crystal; symmetry; case; method; remark; result
tetragonal barium titanate; P4mm; Ba-site B, under the most favourable growth conditions for the dopant, Δμ_B = -0.65 eV and Δμ_Ba = -2.8 eV relative to the elemental phases; r²SCAN with HSE06 band edges + a hydrogenic model with r²SCAN's band mass; "the perfect host is probably unstable at 0 K; not checked against measurements"; energy of formation for net charge 0 with the electron chemical potential at the VBM 2.26 eV
alpha-arsenic telluride; -; Te-site P, 4i Wyckoff site, 3 As neighbours, mean distance 2.80 Å, most favourable growth conditions, Δμ_P = 0 eV and Δμ_Te = -0.01 eV relative to the elemental phases; r²SCAN+rVV10 with HSE06 band edges + a hydrogenic model with r²SCAN's band mass; "not converged with the cell's size; not checked against measurements"; energy of formation for net charge 0 with the electron chemical potential at the VBM 1.05 eV
2H-aluminum nitride; -; Au at an interstitial site, best-case growth conditions for incorporation, μ_Au = 0 eV with the elemental standard state as zero; r²SCAN with HSE06 band edges; "a lower state may be missing; not checked against measurements"; "energy of formation for net charge +1 with the electron chemical potential at the VBM 5.61 eV; energy of formation for net charge 0 with the electron chemical potential at the VBM 9.84 eV; energy of formation for net charge -1 with the electron chemical potential at the VBM 14.11 eV; energy of formation for net charge -2 with the electron chemical potential at the VBM 20.16 eV; energy of formation for net charge -3 with the electron chemical potential at the VBM 26.25 eV; energy of defect formation with the Fermi level at the gap centre 8.41 eV"
rhombohedral YOF; R-3m; As on Y's site, in the growth that favours it most, with chemical potentials relative to the elements of 0 eV for As and -6.44 eV for Y; r²SCAN with HSE06 band edges; not checked against measurements; "energy of formation for net charge +2 with the electron chemical potential at the VBM -3.49 eV; energy of formation for net charge +1 with the electron chemical potential at the VBM -0.81 eV; energy of formation for net charge 0 with the electron chemical potential at the VBM 1.45 eV; energy of formation for net charge -1 with the electron chemical potential at the VBM 6.39 eV; energy of formation for net charge -2 with the electron chemical potential at the VBM 11.11 eV; energy of defect formation with the Fermi level at the gap centre 1.45 eV"
ScAl7N8; Cm; Sc-site Ni, chemically ordered alloy, growth conditions giving the lowest formation energy, Δμ(Ni) = 0 eV, Δμ(Sc) = -3.33 eV with respect to elemental Ni and Sc; r²SCAN with HSE06 band edges; "the host itself is unstable; the chemical potentials are unsure; the defect may not keep this charge in a larger cell; an unsure finite-size correction; not checked against measurements"; energy of formation for net charge +3 with the electron chemical potential at the VBM 0.04 eV
ZnInGaO4; R3m; Gd on Zn's site, in the growth that favours it most, with chemical potentials relative to the elements of -4.96 eV for Gd and -0.21 eV for Zn; r²SCAN with HSE06 band edges; "the guest's 4f shell is frozen; not checked against measurements"; "energy of formation for net charge +1 with the electron chemical potential at the VBM -1.83 eV; energy of defect formation with the Fermi level at the gap centre -0.31 eV"
Si2ON2; Cmc21; Bi on Si's site, with the pure elements as reservoirs; HSE06 hybrid DFT; not checked against measurements; energy of formation for net charge -4 with the electron chemical potential at the VBM 28.06 eV
zinc-blende indium antimonide; F-43m; In-site Ru, under the most favourable growth conditions for the dopant, Δμ_Ru = -0.41 eV and Δμ_In = -0.17 eV relative to the elemental phases; r²SCAN+rVV10 with HSE06 band edges; "an unsure finite-size correction; not checked against measurements"; "energy of formation for net charge +1 with the electron chemical potential at the VBM 2.20 eV; energy of formation for net charge 0 with the electron chemical potential at the VBM 2.53 eV; energy of formation for net charge -1 with the electron chemical potential at the VBM 3.20 eV; energy of formation for net charge -2 with the electron chemical potential at the VBM 4.24 eV; energy of defect formation with the Fermi level at the gap centre 2.38 eV"
3R-molybdenum disulfide; R3m; Mo-site Y, under the most favourable growth conditions for the dopant, Δμ_Y = -5.95 eV and Δμ_Mo = -2.81 eV relative to the elemental phases; r²SCAN+rVV10 with HSE06 band edges; "an unsure finite-size correction; not checked against measurements"; energy of formation for net charge -3 with the electron chemical potential at the VBM 6.35 eV
carbon; Fd-3m; B at an interstitial site, best-case growth conditions for incorporation, μ_B = -0.19 eV with the elemental standard state as zero; r²SCAN with HSE06 band edges; "a lower state may be missing; an unsure finite-size correction; not checked against measurements"; energy of formation for net charge +2 with the electron chemical potential at the VBM 10.26 eV
cubic dysprosium oxide; -; O-site As, under the most favourable growth conditions for the dopant, Δμ_As = 0 eV and Δμ_O = -3.94 eV relative to the elemental phases; r²SCAN with HSE06 band edges; "the guest's 4f shell is frozen; not checked against measurements"; "energy of formation for net charge +2 with the electron chemical potential at the VBM -1.27 eV; energy of formation for net charge +1 with the electron chemical potential at the VBM 0.57 eV; energy of formation for net charge 0 with the electron chemical potential at the VBM 4.00 eV; energy of formation for net charge -1 with the electron chemical potential at the VBM 7.40 eV; energy of defect formation with the Fermi level at the gap centre 3.30 eV"
monoclinic ZrO2; P21/c; interstitial Cu, in the growth that favours it most, with chemical potentials relative to the elements of 0 eV for Cu; r²SCAN with HSE06 band edges; "a lower state may be missing; not checked against measurements"; "energy of formation for net charge +3 with the electron chemical potential at the VBM -3.99 eV; energy of formation for net charge +2 with the electron chemical potential at the VBM -2.88 eV; energy of formation for net charge +1 with the electron chemical potential at the VBM -0.51 eV; energy of formation for net charge 0 with the electron chemical potential at the VBM 4.11 eV; energy of formation for net charge -1 with the electron chemical potential at the VBM 8.50 eV; energy of defect formation with the Fermi level at the gap centre 2.09 eV"
rutile GeO2; P42/mnm; interstitial Al, in the growth that favours it most, with chemical potentials relative to the elements of -4.23 eV for Al; r²SCAN with HSE06 band edges; "a lower state may be missing; an unsure finite-size correction; not checked against measurements"; "energy of formation for net charge +3 with the electron chemical potential at the VBM -3.97 eV; energy of defect formation with the Fermi level at the gap centre 1.67 eV"
zinc-blende gallium phosphide; F-43m; P-site N, under the most favourable growth conditions for the dopant, Δμ_N = -1.3 eV and Δμ_P = -1.05 eV relative to the elemental phases; r²SCAN with HSE06 band edges; not checked against measurements; "energy of formation for net charge 0 with the electron chemical potential at the VBM 1.41 eV; energy of defect formation with the Fermi level at the gap centre 1.41 eV"
GeSi3; P-4m2; Au at an interstitial site, ordered alloy, at the chemical-potential limit that minimizes the defect formation energy, μ_Au = -0.02 eV referenced to the element; r²SCAN with HSE06 band edges; "a lower state may be missing; not checked against measurements"; "energy of formation for net charge +1 with the electron chemical potential at the VBM 2.22 eV; energy of formation for net charge 0 with the electron chemical potential at the VBM 2.96 eV; energy of formation for net charge -1 with the electron chemical potential at the VBM 3.86 eV; energy of defect formation with the Fermi level at the gap centre 2.68 eV"
rock-salt magnesium oxide; -; O-site S, under the most favourable growth conditions for the dopant, Δμ_S = 0 eV and Δμ_O = -2.6 eV relative to the elemental phases; r²SCAN with HSE06 band edges + a polaron self-interaction correction; not checked against measurements; energy of formation for net charge +1 with the electron chemical potential at the VBM 1.73 eV